Simulation summary

PBEsol on rescaled r2SCAN geometries predicts that a freestanding 1.24 nm thick membrane with (111) surface orientation, made of nickel disilicide (Fm-3m) (slab of 12 atomic layers cleaved to leave Si 0.78 Å above the underlying Ni plane on each face) (remark: not checked against measurements) has an E − E_bulk per atom at 0 K of 0.160 eV per atom and an excess energy normalized by the nominal surface area at 0 K of 1.22 J m-2.
ωB97X-D3(BJ) predicts that the post-reaction complex of the ligand exchange TaF5 + AlI3 → TaF4I + AlFI2 in the gas phase (spin-zero state) has an Al-F internuclear distance for the bond formed in going from reactants to products of 1.79 angstrom and an Al-F Mayer bond order (bond formed by the reaction) of 0.65.
rev-vdW-DF2 gives the reaction BF* → B* + F* on Rh(111) (remark: this method missed its lab check) an activation energy from the adsorbed reactant of 2.58 eV.
ωB97X-D3(BJ) predicts that gaseous AsHCl2⁺ (doublet, cation of: dichloroarsine) has a zero-point energy of 0.294 eV.
ωB97X-D3(BJ) predicts that gaseous InF3⁻ (doublet, anion of: indium trifluoride) has a central atom–ligand distance d(In–F) of 2.024 angstrom and an angle subtended at In by two F atoms of 106 degrees.
transition-state theory on rev-vdW-DF2//r2SCAN+rVV10 gives the reaction WF6 → WF5* + F* at a full inhibitor layer of aniline (bound by aniline + OH* → C6H6N* + H2O; 4.5 per nm²) on amorphous Al2O3 film surface with an areal OH density of 7.2/nm² (at a gas pressure of 10 Pa, in a 1.11 nm² simulation cell) (remark: not checked against measurements; a higher saddle may lie on the way; one patch of a glass that a learned potential made; the product can fall back, so it assumes a further step that takes 1 s; the slab has a lower form; with estimated vibrations) a log10(r_net / s⁻¹) per site at 250 °C, competing reactions neglected of -36.4, a log10(r_net / s⁻¹) per site at 400 °C, competing reactions neglected of -31.2 and a log10(r_net / s⁻¹) per site at 550 °C, competing reactions neglected of -27.9.
HSE06 on r2SCAN geometries predicts that bulk SiGe (F-43m) in which 1.56% of the silicon sites are occupied by phosphorus (impurity density 3.7×10²⁰ cm⁻³) (chemically ordered alloy, periodic neutral impurities, r2SCAN lattice of the undoped host, spin-orbit coupling neglected) (remark: this method missed its lab check) has a Fermi energy measured from the top of the valence band of 1.216 eV, an optical (conductivity) effective mass of electrons of 0.335 m_0 and a ħω_p of 1.23 eV.
B3LYP-D4/C-PCM predicts that the second transition state in the aqueous cleavage of the Si-C bond of Si(OH)3-CH=CH2 (a cluster model of a low-k film, as made or after a plasma) by F⁻ (3 further explicit waters, etchant at 1 mol/L, associative path; at this point: Si-C breaks and 2 H transfers) has an interatomic distance r(Si-C) for the bond to the departing group of 2.645 angstrom and a magnitude of the imaginary frequency ν‡ of 526 1/cm.
r2SCAN+rVV10 gives In-doped, O-deficient tetragonal ZrO2 (P42/nmc) with In on 6.25% of cation sites and compensating vacancies on 1.56% of O sites (coherent with the (111) plane of the polar phase at 0% biaxial strain, in its own most stable orientation, one SQS supercell (Zr30In2O63)) a cell volume normalized per cation site of 33.72 Å^3 and a σ_∥ (mean in-plane stress, tensile positive) of 0.7 GPa.
DD-r2SCAN gives B on Al's site next to Si on Al's site in wurtzite AlN (P63mc) (in its lowest form at each charge) (remark: not checked against measurements) a (+/0) CTL above the VBM of 5.49 eV, a pressure derivative of the (+1/0) level position above the valence-band maximum of 18 meV/GPa and a rate of change with pressure of E_C − E_T for the (+1/0) level of 26 meV/GPa.
r2SCAN+rVV10 gives the band of the Ge-H stretch of GeH bonded to three Ge (one mode per cell) at the reacting site before the step SiH3CH3(g) → SiH2CH3* + H* (at two bonded surface atoms (bare Ge and bare Ge)) on otherwise hydrogen-terminated Ge(110) surface (1.4 nm² surface cell) a harmonic vibrational wavenumber ν̃ of 2020 1/cm, an anharmonic frequency (Morse estimate) of 1939 1/cm and a harmonic wavenumber after deuteration (H → D) of 1438 1/cm.
r²SCAN gives a freestanding 0.57-nm-diameter nanowire oriented along the [110] direction of titanium mononitride (Fm-3m) (wire stoichiometry Ti4N4, 8 atoms in the 1D unit cell) (remark: magnetic here, unlike the bulk, perhaps spuriously) an average bond length change upon relaxation from the ideal cut of -4.1 % and a maximum transverse internuclear separation d_max in the wire of 4.6 angstrom.
r2SCAN-D4/SMD//B3LYP-D4 with 12 explicit outer waters predicts that the formation of [Ir(NH3)6]³⁺ from [Ir(NH3)5(H2O)]³⁺ and NH3 in water with loss of H2O (remark: the same calculation in ωB97M-V/SMD missed its lab check; the method's mean absolute error on like measurements is 1.9 log units) has a common logarithm of the equilibrium binding constant at 25 °C of 6.4.
scalar-relativistic r2SCAN gives a pair of neutral Be and Sb atoms in vacuum (lowest state found, head-on (180° c.m. scattering), c.m. energies) (remark: not checked against measurements) an internuclear separation at closest approach for E = 1 eV of 1.748 angstrom, an internuclear separation at closest approach for E = 3 eV of 1.622 angstrom, an internuclear separation at closest approach for E = 10 eV of 1.387 angstrom, an internuclear separation at closest approach for E = 30 eV of 1.099 angstrom, an internuclear separation at closest approach for E = 100 eV of 0.809 angstrom and an internuclear separation at closest approach for E = 300 eV of 0.587 angstrom.
optB88-vdW//rev-vdW-DF2 gives the bond scission of adsorbed SiHCl3 that gives SiHCl2* and Cl* on ruthenium (0001) (remark: not checked against measurements) a reaction energy at infinite separation of the adsorbed species of -2.57 eV.
HISS gives N occupying the oxygen site in amorphous 3:2:1 In-Ga-Zn oxide (at an O site with original bond lengths of 1.86 and 1.95 Å (Ga–O) and 2.15 Å (In–O)) (remark: a learned potential made the glass; not checked against measurements, and a related check on crystals missed; a single hole may be bound too weakly; one site in one model) a donor ionization energy (+/0) of 1.26 eV, a (0/-) CTL below the CBM of 0.79 eV, a (+/0) CTL above the VBM of 2.19 eV and an acceptor ionization energy (0/-) of 2.66 eV.
HSE gives an adatom of Ni on free-standing monolayer GaS (remark: a hybrid suits the metal reservoir poorly; not checked against measurements) a neutral defect formation energy referenced to fcc Ni of 1.67 eV.
rev-vdW-DF2 predicts that an ordered monolayer of the silanetriol C12H12O3Si (O-H* + R-Si(OH)3 → O-Si(OH)2R* + H2O, R = biphenyl-4-yl) on β-Si3N4(0001) with 6.0 OH and 6.0 NH per nm² (4 molecules per nm², 2 per cell) (remark: this kind of calculation missed its lab check; such tilts were far too large; the silanes aren't cross-linked) has an average inclination of the tails to the substrate normal of 23 degrees.
RPBE//rev-vdW-DF2 predicts that layer of O adatoms on the Si-terminated (10-12) surface of TaSi2 (supercell area of 1.53 nm²) (remark: not checked against measurements) has an average formation energy per adsorbate with respect to O2 gas, 0.7 adsorbates/nm² of -3.37 eV and an average formation energy per adsorbate with respect to O2 gas, 2.0 adsorbates/nm² of -3.33 eV.
transition-state theory on HSE06-D3(BJ)//r2SCAN+rVV10 with a ωB97M-V cluster correction gives the etch step (*O)3Si(CH3) + HF(g) + HF(g) → (*O)3SiF + CH4(g) + HF(g) (HF replacing CH3, with a second HF as the proton's relay) on amorphous SiO2 with 4.1 Si-CH3 per nm² (at the Si that starts bonded to O at 1.62, O at 1.64, O at 1.67 and C at 1.85 Å, whose 1.85 Å bond breaks, 1.45 nm² cell) (remark: r2SCAN+rVV10 missed its lab check on barriers; may include the release of crowding strain; one patch of a glass that a learned potential made; one site of one small amorphous model) a log10 of the rate constant in s⁻¹ for passage from the adsorbed state through the TS at 25 °C of -28.5, a log10 of the rate constant in s⁻¹ for passage from the adsorbed state through the TS at 250 °C of -11.5 and a log10 of the rate constant in s⁻¹ for passage from the adsorbed state through the TS at 600 °C of -2.5.
LDA predicts that wz-AlN with Si and compensating vacancies on 12.5% and 4.17% of the cation lattice sites, respectively (stress-free, Al40Si6N48 SQS supercell, one configuration) (remark: the same calculation in r2SCAN+rVV10 missed its lab check) has an electronic dielectric constant in the basal plane of 4.47 and an ε_∞,∥ of 4.68.
r2SCAN+rVV10 gives a neutral Sb atom on As's site in bare GaAs(110) (1.35 nm² supercell) a Bader charge of the Sb atom (in the top atomic layer) of -0.28 e, a Bader charge of the Sb atom (in the second atomic layer) of -0.40 e, a Bader charge of the Sb atom (in the third atomic layer) of -0.43 e, a Bader charge of the Sb atom (in the fourth atomic layer) of -0.41 e and a Bader charge of the Sb atom (in the sixth atomic layer) of -0.42 e.
r²SCAN gives a Si dangling bond (backed by three O) with added SH near the interface of SiO2 on the polar faces of 4H-SiC (a-SiO2, 4.6 Å from interface 1 with the Si-terminated (0001) face of 4H-SiC) (remark: one site in one model; shallow levels aren't counted; a lower structure may be missing) a stable charge state across the 4H-SiC band gap of 0.00 e.
r2SCAN + Boltzmann transport with a constant relaxation time predicts that NiAs-type lanthanum monoiodide (DFT-r2SCAN optimised crystal structure) (remark: this method missed its lab check on Hall coefficients for a constant mean free path; the structure isn't fully relaxed; without dispersion, so weakly bound layers or chains may lie too far apart; so anisotropic that a polycrystal's value can lie far from the mean) has an ordinary Hall coefficient R_0 at 295 K in a weak field parallel to a (negative for electron-like carriers) of -17.5 ×10⁻¹⁰ m³/C, a low-field ordinary R_H (295 K, H ∥ c) of -16.5 ×10⁻¹⁰ m³/C and a directional mean of the ordinary Hall coefficient for ω_cτ ≪ 1 at 295 K (R_H < 0 for electrons) of -17.1 ×10⁻¹⁰ m³/C.
B3LYP-D4/C-PCM with no outer waters gives the neutral complex [VCl5(H2O)] in water (octahedrally coordinated, singlet spin state) a shortest V–Cl bond length of 2.153 angstrom, a longest V–Cl bond length of 2.246 angstrom and a V–O(water) bond distance of 2.215 angstrom.
ωB97X-D3(BJ) gives gaseous Ca(OH)⁻ (singlet, anion of: hydroxocalcium) a zero-point energy of 0.313 eV.
r2SCAN ΔSCF on HSE06 geometries predicts that a Ga atom (bonded to 4 N at 1.89 to 2.34 Å and 1 H at 1.94 Å; bonded to the added H; 3.4 Å into the Al0.25Ga0.75N from the interface at the Ga face (0001) of GaN) at interstitial H (charge +1; 5.4 Å into the Al0.25Ga0.75N from the interface at the Ga face (0001) of GaN) in a stack of epitaxial Al0.25Ga0.75N constrained to the in-plane lattice of its GaN(0001) substrate (remark: atoms' shifts narrowly missed their lab check; one small model of the interface; the alloy is an ordered stand-in; includes this model's interface dipole) has a ΔE_B(Ga 2p) with respect to the mean E_B inside the GaN without the defect of 1.20 eV.
r2SCAN+rVV10 gives a free-standing (0001) film of 6 cation layers cut from wurtzite (P63mc) ZnO (2×2 cell, with 2 × (Cl⁻ added on the positive face and H⁺ added on the negative face) per 36 Å² cell) (remark: not checked against measurements) an average bond length of 3-fold coordinated O at the negative polar surface of 1.89 angstrom, a mean Bader charge q_B of oxygen with 3 cation neighbours at the negatively polarised face of -1.25 e, an avg. OH–cation bond length (CN 3, negative polar face) of 2.05 angstrom and an average QTAIM charge of OH with 3 cation neighbors at the surface with negative polarization charge of -0.65 e.
HSE predicts that V_O in TiN(001)/a-SiO2/TiN(001) with 1.7 additional O/nm² (site in the amorphous SiO2 film with 2 Si bonds, 5.8 Å from the electrode's outermost plane at interface 1, 8.6×10¹³ cm⁻²) (remark: one site in one model) has a charge state adopted at the electrode's Fermi energy of 0.00 e, a number of electrons transferred from the defect to the electrode (Bader) of 0.01 and a shortest distance between Si atoms across the vacancy of 2.42 angstrom.
r2SCAN+rVV10 gives a single W adatom on Au(111) a nearest-neighbour distance to Au at the saddle point for the most facile hop of 2.57 angstrom, a saddle-point height over the outermost atom of the clean surface, lowest-energy hopping path of 1.81 angstrom, a net Bader charge at the saddle point of the lowest-energy hopping path of 0.70 e and a size of the adatom's Hirshfeld spin moment at the activated state of the easiest hop of 3.51 μ_B.
PBEsol + Kubo-Greenwood gives random vacancies on the Zr sublattice of zirconium disilicide (Cmcm) (9% of Zr sites, equivalent to 2.9 per 100 total lattice sites, no thermal vibrations, isotropic average) (remark: not checked against measurements) a residual resistivity ρ_0 of 122 micro-ohm cm and a residual electrical resistivity normalized by defect concentration of 41 μΩ cm per % of sites.
r2SCAN-D4//ωB97X-D3(BJ) gives the gas-phase reaction Mo(cyclo[CH2CHCHCHCHCHCH])(CO)2 + cyclo[NHSiH2NHSiH2] → MoH(cyclo[CH2CHCHCHCHCHCH])(cyclo[NSiH2NHSiH2])(CO)2 (second reactant: a molecular model of a silazane ring of two Si; surface modeled: silicon nitride) (remark: not checked against measurements; a structure keeps a stray imaginary mode) a ΔH_rxn at 298 K of -50.1 kJ mol⁻¹.